{"formula": "GaAlP2", "sg": "P3m1", "case": "+1% uniaxial strain along [1-100]", "xc": "PBEsol", "volume [Å³ per atom]": 20.5}
{"formula": "Zn2MgO3", "sg": "P3m1, no. 156", "xc": "PBE", "volume [Å³ per atom]": 12.3}
{"formula": "NbRb3O8", "sg": "I-42m, no. 121", "xc": "PBEsol", "volume [Å³ per atom]": 16.2}
{"formula": "Cd2SbBr", "sg": "P3m1, no. 156", "case": "at a pressure of 2 GPa", "xc": "PBE+D3(BJ)", "volume [Å³ per atom]": 28.6}